First-principles data

When the reaction tmeda* → CH3N(CH2)CH2CH2N(CH3)CH3* + H* on Co/Si-terminated CoSi2(110) (tmeda: tetramethylethylenediamine) is calculated with RPBE//rev-vdW-DF2, the energy of the transition state relative to the gas-phase reactant is 1.03 eV. We ran rev-vdW-DF2 on surface SiH3N(CH3)2 splitting into N(CH3)2 and SiH3, all adsorbed, on Co/Si-terminated CoSi(100) precovered with 1.9 C5H5 (Cp) per nm² (periodic surface cell of 1.56 square nanometres) (remark: this method missed its lab check on clean surfaces' barriers) and found that its energy of the transition state relative to the gas-phase reactant is -0.76 eV. We ran RPBE//rev-vdW-DF2 on HCHO* → HCO* + H* on EtCp-precovered Mo(110) (2.3 EtCp/nm²) (periodic surface cell of 1.75 square nanometres) (remark: any barrier to entering the layer is left out) and found that its energy of the transition state relative to the gas-phase reactant is -0.66 eV. We ran r2SCAN+rVV10//rev-vdW-DF2 on the reaction N2H4* → 2 NH2* on Ir(111) precovered with 1.9 hfac per nm² (1.61 nm² cell, hfac: hexafluoroacetylacetonate) (remark: the same calculation in rev-vdW-DF2 missed its lab check on clean surfaces' barriers; the barrier may be too low, as DFT didn't follow the whole path; any barrier to entering the layer is left out) and found that its energy of the transition state relative to the gas-phase reactant is -2.09 eV.